First-principles data

Calculations on Sr5Nb2O10 [P1] with r2SCAN+rVV10 yield a mass density of 5.16 g/cm^3, an energy relative to competing phases of 12 meV/atom and an E_coh of 6.25 eV/atom.
Calculations on CdBeTe2 [Pna2_1] with r2SCAN+rVV10 yield a mass density of 5.63 g/cm^3, an energy relative to competing phases of 18 meV/atom and an E_coh of 3.03 eV/atom.
With DFT-r2SCAN, we obtain for WIr8Pb [I4/mmm] a mass density of 19.28 g/cm^3, an energy relative to competing phases of 46 meV/atom, an E_coh of 6.88 eV/atom and an electronic density of states at the Fermi level N(EF) of 0.64 per eV per atom.
Calculations on Ti2Os3Si [P6_3/mmc] with DFT-r2SCAN yield a mass density of 12.88 g/cm^3, an energy relative to competing phases of 338 meV/atom, an E_coh of 6.80 eV/atom and an electronic density of states at the Fermi level N(EF) of 1.01 per eV per atom.